Calculated properties

At the r2SCAN+rVV10 level, tetragonal ZrO2 (P42/nmc) whose cation sites are 12.5% Al and 6.25% Ge and whose O sites are 3.12% vacant for charge compensation (fully relaxed, single Zr26Al4Ge2O62 SQS) (remark: the tetragonal cell is distorted, and is tetragonal only on average) shows a mean net Bader charge of Al of 2.59 e, a mean net Bader charge of Zr of 2.69 e, a mean net Bader charge of Ge of 2.52 e and a mean net Bader charge of O of -1.38 e. According to ωB97X-D3(BJ), gaseous MoBr2 (name: molybdenum dibromide) has a distance from central Mo to ligand Br of 2.404 Å and a θ_Br-Mo-Br of 130 degrees.